| Formula | Symmetry | Theory | one-third of the trace of the high-frequency dielectric tensor | Isotropically averaged refractive index n(λ → ∞) |
|---|---|---|---|---|
| YLi2SbTe4 | P2/m | r2SCAN+D3(BJ)-ATM | 11.04 | 3.323 |